DFT results

Si(111) with one Si-Cl bond per outermost atom, of which 2.6 per nm² are converted to Si-F, recoil ejection of SiF from the surface, kick along the outward normal to the group SiF as a whole, which has 3 Si-Si bonds to the surface and whose Si lies 2.06 Å below the highest atom, 1.15 nm² cell at 0 K, one trajectory after a recoil of 7.731 eV by r2SCAN molecular dynamics → force on the SiF group directed back towards the surface at 109.73 fs 0.41 eV/Å, force on the SiF group directed back towards the surface at 135.88 fs 0.21 eV/Å